AgCuIn2Se4 in I-42m was studied in HSE06+SOC, where its undoped Seebeck coefficient (300 K) equals -768 μV/K, its undoped Seebeck coefficient (600 K) equals -378 μV/K and its undoped Seebeck coefficient (900 K) equals -243 μV/K.
the cesium sodium osmium oxide CsNaOs2O8 in P-3m1 was studied in DFT (r2SCAN), where its field gradient Vzz (Os) equals 27.0 ×10²¹ V/m², its field gradient's asymmetry (Os) equals 0.13, its quadrupole coupling size (Os) equals 562 MHz and its highest NQR line (Os) equals 282 MHz.